When a Mg atom occupying an In lattice site complexed with a W atom occupying an In lattice site in c-indium oxide (charge +2, on the In site with 6 O at 2.18 Å and the In site with 6 O at 2.13 to 2.23 Å, atom: W with 6 O at 1.85 to 2.11 Å, part of the defect) is calculated with PBEsol ΔSCF on r2SCAN geometries (remark: such values missed their lab check, which had only other elements), the W 4f binding energy minus that of tungsten substituting for indium in charge state +3 is -0.37 eV.
When a W atom (bonded to 1 O at 2.29 Å and 11 W at 2.72 to 3.32 Å; 2.9 Å from the defect's centre; 1.4 Å into the electrode from the electrode's outer plane that the polarization points towards) at a W vacancy (in the electrode's outer plane that the polarization points towards) in a stack of W(001)/orthorhombic Hf0.5Zr0.5O2/W(001) stack with 6.0 extra O atoms per nm² is calculated with r2SCAN ΔSCF (remark: atoms' shifts narrowly missed their lab check; one small model of the interface; the stack has a lower, rebuilt form; includes a wider rearrangement of the stack; atoms move off their sites), the ΔBE (W 4f, same atom, with defect minus without) is 0.37 eV.
We ran r2SCAN ΔSCF on HSE06+D3(BJ) geometries on a W atom (bonded to 1 H at 2.03 Å and 5 Se at 2.49 to 2.53 Å; bonded to the added H; 3.1 Å into the monolayer WSe2 from the other interface) at a Se vacancy with added 2 H (charge +2; 1.3 Å into the monolayer WSe2 from the interface) in a stack of amorphous HfO2 film on a monolayer of WSe2 (remark: atoms' shifts narrowly missed their lab check; one small model of the interface) and found that its ΔBE (W 4f, same atom, with defect minus without) is 0.63 eV.